DFT results

We ran r²SCAN on r²SCAN+rVV10 geometries on the reaction Si-O + HCl → Si-Cl + H-O of one molecule with one Si-O bond in H-free amorphous silicon oxycarbide with 9 at.% C (Si42C10O64 model) (attack at the Si of one SiO3C1 unit, 1.7 Å bond picked for low saddle-point energy, leaving O shared by 2 Si with a bridging angle of 125°) (remark: barely checked against measurements; the glass is a bond-switching model; probably about 0.2 eV too low, to judge by coupled cluster on molecules) and found that its relative TS energy ΔE_TS (w.r.t. the gas-phase reactant and guest-free glass) is 0.57 eV and its E_TS − E(lowest state of the molecule beside the bond) is 0.80 eV.
We ran r²SCAN+rVV10 on the reaction [C6H15O3Si]* + Hf(OtBu)4 → OtBu* + [C6H15O3Si]Hf(OtBu)3* (Hf(OtBu)4 = tetrakis(tert-butoxo)hafnium) at a full inhibitor layer of trimethoxy(propyl)silane (bound by Si(nPr)(OMe)3 → SiC6H15O3* + ½ H2; 1.9 per nm²), less one molecule per cell, on bare Ru(0001) surface (A = 1.57 nm² per cell) (remark: not checked against measurements; an unconfirmed saddle) and found that its apparent barrier (transition state vs. separated reactants) is 1.05 eV and its E_TS − E_IS, with the adsorbed state as initial state (IS) is 2.31 eV.
We ran r²SCAN+rVV10 on the reaction HfCp(OMe)3 → C8H13HfO3* + H* (by C-H scission; HfCp(OMe)3 = (cyclopentadienyl)trimethoxohafnium) at a full inhibitor layer of (dimethylamino)trimethylsilane (bound by SiMe3(NMe2) → SiC5H14N* + ½ H2; 2.0 per nm²), less one molecule per cell, on bare W(110) surface (A = 1.48 nm² per cell) (remark: not checked against measurements) and found that its apparent barrier (transition state vs. separated reactants) is -2.46 eV, its E_TS − E_IS, with the adsorbed state as initial state (IS) is 0.79 eV and its inhibitor-induced shift in transition-state energy (inhibited minus uninhibited surface, each at its best site) is 0.83 eV.
When the reaction O-[C3H9Si]* + Ru(EtCp)2 → O-Ru(EtCp)* + [C3H9Si]EtCp (Ru(EtCp)2 = bis(ethylcyclopentadienyl)ruthenium) at a full inhibitor layer of (dimethylamino)trimethylsilane (bound by SiMe3(NMe2) + H* → SiC3H9* + C2H7N; 2.8 per nm²) on OH-terminated amorphous SiO2 (4.1 OH nm⁻²) (A = 1.45 nm² per cell) is calculated with HSE06-D3(BJ)//r²SCAN+rVV10 (remark: not checked against measurements; from a constrained structure, not a true saddle; one patch of a glass that a learned potential made; the slab has a lower form), the apparent barrier (transition state vs. separated reactants) is 4.41 eV and the E_TS − E_IS, with the adsorbed state as initial state (IS) is 5.11 eV.
We ran r²SCAN on r²SCAN+rVV10 geometries on the reaction Si-O + NH3 → Si-NH2 + H-O of one molecule with one Si-O bond in SiO2 glass with six Si atoms per OH group (represented by Si36O75H6) (single reaction site picked for a low TS: breaking bond 1.63 Å, first shell of attacked Si 4 O, first shell of leaving O 2 Si, angle at leaving atom 138°) (remark: barely checked against measurements; the glass is a bond-switching model; probably about 0.2 eV too low, to judge by coupled cluster on molecules) and found that its relative TS energy ΔE_TS (w.r.t. the gas-phase reactant and guest-free glass) is 0.45 eV and its E_TS − E(lowest state of the molecule beside the bond) is 0.78 eV.
When the reaction HfCl4 → HfCl3* + Cl* at a full inhibitor layer of bis(dimethylamino)dimethylsilane (bound by SiMe2(NMe2)2 + H* → SiC4H12N* + C2H7N; 1.7 per nm²) on OH-terminated amorphous HfO2 (6.7 OH nm⁻²) (A = 1.19 nm² per cell) is calculated with HSE06-D3(BJ)//r²SCAN+rVV10 (remark: not checked against measurements; includes a rearrangement of the surface; one patch of a glass that a learned potential made), the apparent barrier (transition state vs. separated reactants) is -1.47 eV, the E_TS − E_IS, with the adsorbed state as initial state (IS) is 0.98 eV, the inhibitor-induced shift in transition-state energy (inhibited minus uninhibited surface, each at its best site) is 0.90 eV and the energy of the adsorbed products relative to the separated reactants is -1.58 eV.
When the reaction O-[C4H12NSi]* + Hf(NMe2)4 → O-Hf(NMe2)3* + [C4H12NSi]NMe2 (Hf(NMe2)4 = tetrakis(dimethylamido)hafnium) at a full inhibitor layer of bis(dimethylamino)dimethylsilane (bound by SiMe2(NMe2)2 + H* → SiC4H12N* + C2H7N; 1.8 per nm²) on OH-terminated amorphous Al2O3 (7.2 OH nm⁻²) (A = 1.11 nm² per cell) is calculated with r²SCAN+rVV10 (remark: not checked against measurements; from a constrained structure, not a true saddle; one patch of a glass that a learned potential made; the slab has a lower form), the apparent barrier (transition state vs. separated reactants) is 1.35 eV and the E_TS − E_IS, with the adsorbed state as initial state (IS) is 1.99 eV.
When the reaction N-H* + WCl5 → N-WCl4* + HCl at a full inhibitor layer of acetic acid (bound by AcOH + NH2* → C2H3O2* + NH3; 4.3 per nm²), less one molecule per cell, on non-crystalline Si3N4 with 4.3 surface NH2 and 4.3 surface NH per square nanometer (A = 1.16 nm² per cell) is calculated with r²SCAN+rVV10 (remark: not checked against measurements; an unconfirmed saddle; its edge-sharing tetrahedra may be unusually reactive; one patch of a glass that a learned potential made; the slab has a lower form), the apparent barrier (transition state vs. separated reactants) is 0.17 eV, the E_TS − E_IS, with the adsorbed state as initial state (IS) is 1.49 eV and the inhibitor-induced shift in transition-state energy (inhibited minus uninhibited surface, each at its best site) is 1.61 eV.
We ran HSE06-D3(BJ)//r²SCAN+rVV10 on the reaction Si-H* + MoOF4 → Si-(MoOF4·H)* on Si(100)-(2×1), with one H on each dimer atom (1.18 nm² cell) (remark: r2SCAN+rVV10 missed its lab check on barriers; its electronic state is in doubt) and found that its apparent barrier (transition state vs. separated reactants) is 0.74 eV.
When the reaction [C4H4N]* + Hf(NMe2)4 → NMe2* + [C4H4N]Hf(NMe2)3* (Hf(NMe2)4 = tetrakis(dimethylamido)hafnium) at a full inhibitor layer of pyrrole (bound by pyrrole → C4H4N* + ½ H2; 4.0 per nm²), less one molecule per cell, on bare Cu(111) surface (A = 1.48 nm² per cell) is calculated with r²SCAN+rVV10 (remark: not checked against measurements), the apparent barrier (transition state vs. separated reactants) is -0.93 eV, the E_TS − E_IS, with the adsorbed state as initial state (IS) is 0.40 eV and the energy of the adsorbed products relative to the separated reactants is -1.38 eV.
We ran r²SCAN+rVV10 on the reaction WCl5 → WCl4* + Cl* at a full inhibitor layer of acetic acid (bound by AcOH → C2H3O2* + ½ H2; 5.6 per nm²) on clean TiN(100) (A = 1.78 nm² per cell) (remark: not checked against measurements; a higher saddle may lie on the way) and found that its apparent barrier (transition state vs. separated reactants) is 1.41 eV and its inhibitor-induced shift in transition-state energy (inhibited minus uninhibited surface, each at its best site) is 6.30 eV.
We ran r²SCAN+rVV10 on the reaction Si-CH3 + HF → Si-F + CH4 of one molecule with one Si-CH3 bond in porous OSG (SiCOH) with CH3/Si = 2/3 (Si27C18O45H54 cell) (lowest-lying among such bonds considered) (remark: barely checked against measurements; the glass is a bond-switching model; probably about 0.2 eV too low, to judge by coupled cluster on molecules) and found that its relative TS energy ΔE_TS (w.r.t. the gas-phase reactant and guest-free glass) is 1.25 eV.
When the reaction O-[C6H11]* + MoCl5 → O-MoCl4* + [C6H11]Cl at a full inhibitor layer of 3-hexyne (bound by hexyne + H* → C6H11*; 2.7 per nm²) on amorphous TiO2 with 4.1 OH per nm² (1.46 nm² cell) is calculated with r²SCAN+rVV10 (remark: not checked against measurements; an unconfirmed saddle; one patch of a glass that a learned potential made), the apparent barrier (transition state vs. separated reactants) is 0.30 eV and the E_TS − E_IS, with the adsorbed state as initial state (IS) is 1.29 eV.
When the reaction Sr-O + H2O → Sr-OH + H-O of one molecule with one Sr-O bond in amorphous SrTiO3 (at one 2.76 Å bond picked for a low transition state, with the attacked Sr bonded to 7 O, and the leaving O to 2 Ti and 2 Sr at angles of 93°, 95° and 135° to the bond) is calculated with r²SCAN+rVV10 (remark: barely checked against measurements; a learned potential made the glass; other bonds change too; probably about 0.2 eV too low, to judge by coupled cluster on molecules; the search is unsure in glasses with a metal; the attacked bond doesn't fully break), the relative TS energy ΔE_TS (w.r.t. the gas-phase reactant and guest-free glass) is -0.74 eV and the E_TS − E(lowest state of the molecule beside the bond) is 0.24 eV.
When the reaction P=O + NH3 → P(NH2)-OH of one molecule with one P=O bond in phosphorus-doped oxide (PSG) with 1 P per 8 Si (Si32P4O74 cell) (at one 1.45 Å bond picked for a low transition state and for a low product, with the attacked P bonded to 4 O, and the double bond's O to 1 P) is calculated with r²SCAN+rVV10 (remark: barely checked against measurements; the glass is a bond-switching model; probably about 0.2 eV too low, to judge by coupled cluster on molecules), the relative TS energy ΔE_TS (w.r.t. the gas-phase reactant and guest-free glass) is 1.23 eV.
We ran optB88-vdW//r²SCAN+rVV10 on the reaction Mo(NtBu)2(NMe2)2 → Mo(NtBu)(NMe2)2* + NtBu* (Mo(NtBu)2(NMe2)2 = bis(tert-butylimido)bis(dimethylamido)molybdenum) at a full inhibitor layer of ethanol (bound by EtOH → C2H5O* + ½ H2; 5.9 per nm²) on bare Mo(110) surface (A = 1.54 nm² per cell) (remark: not checked against measurements; a structure isn't fully relaxed; from a constrained structure, not a true saddle; the inhibitors move aside, over an unknown barrier) and found that its apparent barrier (transition state vs. separated reactants) is 3.96 eV, its E_TS − E_IS, with the adsorbed state as initial state (IS) is 4.94 eV and its inhibitor-induced shift in transition-state energy (inhibited minus uninhibited surface, each at its best site) is 8.18 eV.
We ran r²SCAN+rVV10 on the reaction NH3(g) → NH2* + H* (dissociative adsorption) at the two atoms of one dimer (bare Ge and bare Ge) on clean Si(001)-2x1 (A = 2.36 nm² per surface cell) (remark: this method missed its lab check on barriers) and found that its apparent activation energy (TS relative to the separated reactants) is 0.08 eV and its ΔE‡_rev is 1.16 eV.
We ran rev-vdW-DF2//r²SCAN+rVV10 on the reaction HfCl4 → HfCl2* + Cl* + Cl* (in which further bonds part too) on bare Ta(110) surface (A = 1.23 nm² per cell) (remark: r2SCAN+rVV10 missed its lab check on barriers; a higher saddle may lie on the way) and found that its apparent barrier (transition state vs. separated reactants) is -2.83 eV and its largest on-path barrier, referenced to a local minimum along the path is 0.04 eV.
We ran PBE0-D3(BJ) on r²SCAN+rVV10 geometries on the reaction Si-N + H2 → Si-H + H-N of one molecule with one Si-N bond in Si40O40N18C10H14 model of amorphous SiOCN with 11 at.% hydrogen (mean value for 3 representative bonds) (remark: barely checked against measurements; the glass is a bond-switching model; probably about 0.2 eV too low, to judge by coupled cluster on molecules; at some sites the attacked bond doesn't fully break; at some sites a higher saddle may lie on the way) and found that its relative TS energy ΔE_TS (w.r.t. the gas-phase reactant and guest-free glass) is 2.51 eV and its E_TS − E(lowest state of the molecule beside the bond) is 1.69 eV.
When the reaction Si-H + NH3 → Si-NH2 + H2 of one molecule with one Si-H bond in hydrogenated amorphous silicon carbonitride (SiCN:H) with 21% H (modelled as Si46N32C26H28) (at one 1.49 Å bond picked for a low transition state, with the attacked Si bonded to 1 H and 3 C, and the leaving H to 1 Si) is calculated with PBE0-D3(BJ) on r²SCAN+rVV10 geometries (remark: barely checked against measurements; the glass is a bond-switching model; other bonds change too; this glass's gap and easiest reactions may be those of defects; probably about 0.2 eV too low, to judge by coupled cluster on molecules; the highest of 2 saddles), the relative TS energy ΔE_TS (w.r.t. the gas-phase reactant and guest-free glass) is 0.80 eV and the E_TS − E(lowest state of the molecule beside the bond) is 1.24 eV.
When the reaction [C4H9O3P]H* + HfCl4 → [C4H9O3P]HfCl3* + HCl at a full inhibitor layer of butylphosphonic acid (bound by BuPO3H2 + OH* → PC4H10O3* + H2O; 3.4 per nm²) on Mo native oxide, modeled as a-MoO3 with 4.1 OH/nm² (A = 1.46 nm² per cell) is calculated with HSE06-D3(BJ)//r²SCAN+rVV10 (remark: not checked against measurements; from a constrained structure, not a true saddle; one patch of a glass that a learned potential made), the apparent barrier (transition state vs. separated reactants) is -0.99 eV.
We ran rev-vdW-DF2//r²SCAN+rVV10 on the reaction O-H* + MoO2Cl2 → O-MoOCl2(OH)* on amorphous InGaZnO4 with 6.9 OH per nm² (1.16 nm² cell) (remark: r2SCAN+rVV10 missed its lab check on barriers; a lower path may exist; one patch of a glass that a learned potential made; the slab has a lower form) and found that its apparent barrier (transition state vs. separated reactants) is -0.89 eV.
We ran r²SCAN+rVV10 on the reaction AsH3(g) → AsH2* + H* (dissociative adsorption) at the two atoms of one dimer (bare As and bare As) on clean GaAs(001) with the β2(2×4) reconstruction (dimer of the uppermost layer, lateral cell area of 2.55 nm²) (remark: this method missed its lab check on barriers; a higher saddle may lie on the way) and found that its apparent activation energy (TS relative to the separated reactants) is 1.66 eV and its ΔE‡_rev is 0.39 eV.